DFT results

Formula & Space group & Case & Theory & Remark & Result \\
\hline
rhombohedral LiOH & R3m & -4.5% uniaxial deformation along [0001] & DFT (PBE) & - & strain energy 4.744 meV atom⁻¹; uniaxial stress σ (positive in tension) -4.276 GPa \\
orthorhombic NiPdGe2 & Pmn2_1 & (010)-plane biaxial strain: -1.6% & MACE-MPA-0 (machine-learned potential) & - & strain energy 3.367 meV atom⁻¹; average in-plane stress (tensile positive) -2.260 GPa \\
trigonal GaIn3N3As & P3m1 & (11-20)-plane biaxial strain: -1% & SevenNet-0 (machine-learned potential) & doubtful: it relaxed to a cell whose proportions differ from the given one's by over 8% & strain energy 0.855 meV atom⁻¹; average in-plane stress (tensile positive) -0.777 GPa \\
monoclinic ordered Si0.5Ge2.5N4 & Pm & (001)-plane biaxial strain: +1.5% & DFT (r2SCAN) & - & strain energy 6.262 meV atom⁻¹; average in-plane stress (tensile positive) 5.641 GPa \\
trigonal PdMnSbBi & P3m1 & (0001)-plane biaxial strain: +0.75% & PET-OMat-S (machine-learned potential) & - & strain energy 0.649 meV atom⁻¹; average in-plane stress (tensile positive) 0.621 GPa \\
B20 CoSi & - & (001)-plane biaxial strain: -0.5% & DFT (PBE) & - & strain energy 0.723 meV atom⁻¹; average in-plane stress (tensile positive) -2.040 GPa \\
wurtzite ZnS & P6_3mc & +2% equibiaxial strain in (0001), other strain components zero & Stillinger-Weber (force field) & - & strain energy 7.578 meV atom⁻¹; average in-plane stress (tensile positive) 2.974 GPa \\
orthorhombic In2Al2PBi3 & Pmm2 & +1.5% shear, axes [001] and [100] & PET-MAD-S 1.6 (machine-learned potential) & - & strain energy 0.577 meV atom⁻¹; shearing stress (τ) 0.412 GPa \\
In3AlP4 & R3m & -1% biaxial strain in the (0001) plane & DFT (PBEsol) & - & strain energy 2.300 meV atom⁻¹; average in-plane stress (tensile positive) -1.518 GPa \\
rocksalt NaBr & - & +1.5% equibiaxial strain in (111), other strain components zero & PBE+SOC & - & strain energy 1.947 meV atom⁻¹; average in-plane stress (tensile positive) 0.693 GPa \\
Ba2TiSnO6 & P4/mmm & +4.5% uniaxial strain along [110] & PET-OMat-S (machine-learned potential) & - & strain energy 19.34 meV atom⁻¹; uniaxial stress σ (positive in tension) 9.704 GPa \\
cubic NiSi2 & Fm-3m & +3% equibiaxial strain in (111), other strain components zero & CHGNet 0.3.0 (machine-learned potential) & - & strain energy 12.28 meV atom⁻¹; average in-plane stress (tensile positive) 6.441 GPa \\
monoclinic GaAsP2Se6 & P2_1 & (100)-plane biaxial strain: -2% & DFT (PBEsol) & - & strain energy 2.613 meV atom⁻¹; average in-plane stress (tensile positive) -0.855 GPa \\
hexagonal ordered In0.5Ga0.5S & P-6m2 & (0001)-plane biaxial strain: +2.25% & DFT (LDA) & - & strain energy 7.994 meV atom⁻¹; average in-plane stress (tensile positive) 2.437 GPa \\
hexagonal InMg5 & P-62m & +0.75% uniaxial deformation along [0001] & DFT (LDA) & - & strain energy 0.216 meV atom⁻¹; uniaxial stress σ (positive in tension) 0.283 GPa \\
tetragonal ZnCs3Cl5 & I4/mcm & +1.5% uniaxial deformation along [100] & DFT (PBEsol) & - & strain energy 0.224 meV atom⁻¹; uniaxial stress σ (positive in tension) 0.188 GPa \\
TaNbAsP & Cm & -1.5% uniaxial strain along [010] & DFT (PBEsol) & - & strain energy 2.922 meV atom⁻¹; uniaxial stress σ (positive in tension) -3.726 GPa \\
orthorhombic SnCs2Br2I4 & Imm2 & [001] axis strained by +1.6%, remaining dimensions unchanged & PET-OMAD-S (machine-learned potential) & - & strain energy 0.522 meV atom⁻¹; uniaxial stress σ (positive in tension) 0.253 GPa \\
3C-SiC & F-43m & -2.4% uniaxial deformation along [001] & EDIP (force field) & - & strain energy 6.145 meV atom⁻¹; uniaxial stress σ (positive in tension) -7.848 GPa \\
tetragonal BaTiO3 & P4mm & +1.6% biaxial strain in the (110) plane, other dimensions held & PET-OMat-S+D3(BJ) (machine-learned potential) & - & strain energy 5.864 meV atom⁻¹; average in-plane stress (tensile positive) 4.282 GPa \\
WNbTe4 & - & two-dimensional crystal, biaxially strained in plane by +2% & DFT (PBE) & - & strain energy 7.077 meV atom⁻¹; avg. in-plane σ2D (tension > 0) 1.449 N/m \\
monoclinic ZrHf2Se4Te2 & C2/m & (100)-plane biaxial strain: +1.2% & PBE+D3(BJ) & - & strain energy 1.634 meV atom⁻¹; average in-plane stress (tensile positive) 0.875 GPa \\
orthorhombic MnNb2Si6 & C222 & +3% equibiaxial strain in (001), other strain components zero & MACE-MPA-0 (machine-learned potential) & - & strain energy 26.06 meV atom⁻¹; average in-plane stress (tensile positive) 9.268 GPa \\
orthorhombic ordered Zr0.25Ti0.75O2 & C222 & +1.5% uniaxial deformation along [001] & GFN1-xTB (tight binding) & - & strain energy 1.221 meV atom⁻¹; uniaxial stress σ (positive in tension) 2.352 GPa \\
rhombohedral ordered In0.2Ga0.8As & R3m & -1.6% uniaxial deformation along [1-100] & DFT (PBE) & - & strain energy 1.904 meV atom⁻¹; uniaxial stress σ (positive in tension) -1.476 GPa \\
tetragonal Ta2Se8I & I422 & (001)-plane biaxial strain: -0.8% & PET-OMat-S (machine-learned potential) & - & strain energy 0.371 meV atom⁻¹; average in-plane stress (tensile positive) -0.270 GPa \\
rhombohedral Al2YLaO6 & R32 & +1% uniaxial deformation along [0001] & DFT (PBE) & - & strain energy 1.048 meV atom⁻¹; uniaxial stress σ (positive in tension) 3.192 GPa \\
trigonal In2Zn3S6 & P3m1 & +1.5% uniaxial deformation along [1-100] & rev-vdW-DF2 & - & strain energy 0.984 meV atom⁻¹; uniaxial stress σ (positive in tension) 1.086 GPa \\
trigonal ordered HgS0.5Se0.25Te0.25 & P3m1 & (11-20)-plane biaxial strain: -1% & DFT (PBE) & - & strain energy 1.038 meV atom⁻¹; average in-plane stress (tensile positive) -0.570 GPa \\
orthorhombic AlIn6As4Sb3 & Imm2 & +1% equibiaxial strain in (001), other strain components zero & SevenNet-l3i5+D3(BJ) (machine-learned potential) & - & strain energy 2.032 meV atom⁻¹; average in-plane stress (tensile positive) 1.043 GPa \\
tetragonal CoFeCeGe2 & I-4m2 & +2% equibiaxial strain in (001), other strain components zero & PET-OMat-S (machine-learned potential) & - & strain energy 10.63 meV atom⁻¹; average in-plane stress (tensile positive) 4.846 GPa \\
orthorhombic ordered Hf0.75Zr0.25N & Cmmm & (001)-plane biaxial strain: +0.75% & MACE-MPA-0 (machine-learned potential) & - & strain energy 1.833 meV atom⁻¹; average in-plane stress (tensile positive) 3.272 GPa \\